We ran r2SCAN+U on Cs2MnO3 in C2, No. 5 and found that its volume is 22.3 Å³/atom.
When Al2V3Mo7O18 in P1 is calculated with hybrid DFT (HSE06), the calculated least direct gap is 2.12 eV and the density is 6.18 g/cm³.
We ran DFT (r2SCAN) on Li2NiN in P6/mmm, No. 191 (spin-restricted) and found that its volume is 10.7 Å³/atom.
When Fe5NiAs6 in C2/m is calculated with DFT (r2SCAN), the density is 7.43 g/cm³, the cohesive energy is 3.86 eV/atom and the states at Fermi level is 0.453 per eV per atom.
We ran DFT (r2SCAN) on Mn3Pt2Sn2 in I-42d, No. 122 and found that its largest atomic moment is 4.15 μB, its magnetisation is 1.21 T, its size of the spin polarisation at Fermi level is 90 % and its lead of parallel spins over the best other order is 31 meV per magnetic atom.
When Ti3SnH in Pm-3m, No. 221 (double counting: fixed, kelvin: 600) is calculated with PBEsol+DMFT at 600 K with a fixed double counting, paramagnetic, the paramagnet's gap by DMFT is 0.0 eV, the mass enhancement by DMFT is 1.3, the electronic heat capacity coefficient γ by DMFT, per formula unit is 22.7 mJ/(mol K²), the paramagnet's largest lasting local moment along one axis by DMFT is 0.3 μB and the largest instantaneous local moment along one axis by DMFT is 1.66 μB.
When PtSbTe in P213 is calculated with DFT (PBE), the calculated band gap is 0.00 eV.
We ran DFT (r2SCAN) on Cr5BeB4 in P4/m, No. 83 and found that its shear modulus is 233.4 GPa and its Young's modulus is 555 GPa.
When BaGe2S5 in Cm, No. 8 is calculated with HSEsol, the formation energy is -0.93 eV/atom.
We ran DFT (PBE) on Pb2(BF4)F3 in Cc, No. 9 and found that its volume is 20.0 Å³/atom.
We ran hybrid DFT (HSE06) on Sr2NbN3 in C2/c, No. 15 and found that its calculated least direct gap is 3.45 eV, its density is 4.87 g/cm³ and its energy above competing phases is -190 meV/atom.
When HfTiV in Imma, No. 74 is calculated with DFT (r2SCAN), the net magnetic moment is 0.86 μB/atom.